Br6 Cs2 Pb1 Sn1 (space group P4/m) by mBEEF (remark: doubtful: it includes the strain energy of another functional's geometry) => excess enthalpy over a mechanical mixture of P4/mbm CsPbBr₃ and P4/mbm CsSnBr₃ 1.374 meV atom⁻¹